[r2SCANh] Cu2(OH)F3 [Pc]: magnetization M = 0.00 μ_B/atom
[r2SCAN meta-GGA] CaCrSiO5 [C2/c]: maximum atomic magnetic moment μ_max = 1.68 Bohr magnetons, magnetisation μ0M = 0.27 T, magnetic energy difference ΔE = E_other − EFM (lowest-energy other order) = 0.0 meV per magnetic atom
[HSE06 hybrid DFT] beta-tridymite SiO2 [P63/mmc]: calculated VBM–CBM gap = 7.16 eV; vs experimental value: SiO2 (amorphous, fused silica): band gap = 9.0 eV (298 K)
[r2SCAN meta-GGA] Ti5Si3 [P63/mcm]: density = 4.38 g/cc, energy above the convex hull of competing phases = -37 meV atom⁻¹, E_coh per atom = 5.48 eV per atom, DOS at EF = 0.49 per eV per atom; vs experimental value: density = 4.32 g/cm³ (pycnometry)